Within PBEsol+DMFT, Ti3HfO (Pm-3m) is found to have a highest long-lived on-site d-electron moment in the paramagnetic (PM) phase of 0.149 μB, a maximum equal-time d-shell moment of 1.611 μB and a quasiparticle mass enhancement of 1.175.
Mn2AgSnS4 (I-4) was studied in PBEsol+DMFT, where its highest long-lived on-site d-electron moment in the paramagnetic (PM) phase equals 4.372 μB and its maximum equal-time d-shell moment equals 4.428 μB.
Within PBEsol+DMFT, intermetallic GdNiBi2 (P4/nmm) is found to have a highest long-lived on-site d-electron moment in the paramagnetic (PM) phase of 0.080 μB, a maximum equal-time d-shell moment of 0.959 μB and a quasiparticle mass enhancement of 1.202.
intermetallic FeCo5Ga4 (P4/mmm) (under biaxial strain of +1.6% in the (100) plane, other dimensions fixed) was studied in PBEsol+DMFT, where its highest long-lived on-site d-electron moment in the paramagnetic (PM) phase equals 2.555 μB and its maximum equal-time d-shell moment equals 2.770 μB.
Within PBEsol+DMFT, the scandium cobalt aluminum germanide Sc2CoAl4Ge2 (I4/mmm) (ε_biax = -3.6% in the (100) plane) is found to have a highest long-lived on-site d-electron moment in the paramagnetic (PM) phase of 0.053 μB, a maximum equal-time d-shell moment of 1.266 μB and a quasiparticle mass enhancement of 1.032.
Within PBEsol+DMFT, NbTa2Fe3 (P4/mmm) is found to have a highest long-lived on-site d-electron moment in the paramagnetic (PM) phase of 0.898 μB, a maximum equal-time d-shell moment of 1.876 μB and a quasiparticle mass enhancement of 2.240.
intermetallic Co3Ni3Ru2 (Pmmm) was studied in PBEsol+DMFT, where its highest long-lived on-site d-electron moment in the paramagnetic (PM) phase equals 0.606 μB, its maximum equal-time d-shell moment equals 1.590 μB and its quasiparticle mass enhancement equals 1.745.
intermetallic CrMn2Pd (Fm-3m) was studied in PBEsol+DMFT, where its highest long-lived on-site d-electron moment in the paramagnetic (PM) phase equals 3.512 μB and its maximum equal-time d-shell moment equals 3.674 μB.
Nb2MoS2Se4 (P3m1) (uniaxial strain ε = -1.2% along [11-20]) was studied in PBEsol+DMFT, where its highest long-lived on-site d-electron moment in the paramagnetic (PM) phase equals 0.251 μB, its maximum equal-time d-shell moment equals 1.751 μB and its quasiparticle mass enhancement equals 1.160.
intermetallic Pt3Fe4 (R3) was studied in PBEsol+DMFT, where its highest long-lived on-site d-electron moment in the paramagnetic (PM) phase equals 2.537 μB and its maximum equal-time d-shell moment equals 2.789 μB.
intermetallic Cu2RhCo4Ni (P4/mmm) (keeping the Ir2RhCo4Ni lattice) was studied in PBEsol+DMFT, where its highest long-lived on-site d-electron moment in the paramagnetic (PM) phase equals 1.287 μB, its maximum equal-time d-shell moment equals 1.763 μB and its quasiparticle mass enhancement equals 3.397.
Within PBEsol+DMFT, Ir3Co (I4/mmm) is found to have a highest long-lived on-site d-electron moment in the paramagnetic (PM) phase of 0.487 μB, a maximum equal-time d-shell moment of 1.563 μB and a quasiparticle mass enhancement of 1.341.
CrWN2 (Cm) (-2.25% biaxial strain in the (001) plane) was studied in PBEsol+DMFT, where its highest long-lived on-site d-electron moment in the paramagnetic (PM) phase equals 1.887 μB and its maximum equal-time d-shell moment equals 2.511 μB.
Within PBEsol+DMFT, the cadmium iron oxide CdFe3O4 (R-3m) is found to have a highest long-lived on-site d-electron moment in the paramagnetic (PM) phase of 3.861 μB and a maximum equal-time d-shell moment of 3.879 μB.
Within PBEsol+DMFT, the manganese palladium arsenide MnPd5As (P4/mmm) (under biaxial strain of -3% in the (001) plane, other dimensions fixed) (remark: not the ground state) is found to have a highest long-lived on-site d-electron moment in the paramagnetic (PM) phase of 4.104 μB and a maximum equal-time d-shell moment of 4.181 μB.
intermetallic ZrCo2Ga (Fm-3m) (keeping the ZrPd2Ga lattice) was studied in PBEsol+DMFT, where its highest long-lived on-site d-electron moment in the paramagnetic (PM) phase equals 0.644 μB, its maximum equal-time d-shell moment equals 1.546 μB and its quasiparticle mass enhancement equals 2.492.